Calculated properties

At the DFT (r2SCAN) level, TaAuN2 (space group R-3m, no. 166) shows a crystallographic density Dx of 12.61 g/cc, a formation energy ΔEcp relative to the most competing phases of 255 meV/atom and a crystal binding energy relative to isolated atoms of 5.80 eV atom⁻¹.

At the DFT (r2SCAN) level, Al2NiMn (space group P-3m1, no. 164) shows a crystallographic density Dx of 5.09 g/cc, a formation energy ΔEcp relative to the most competing phases of 59 meV/atom, a crystal binding energy relative to isolated atoms of 4.21 eV atom⁻¹ and a DOS at EF of 0.55 per eV per atom.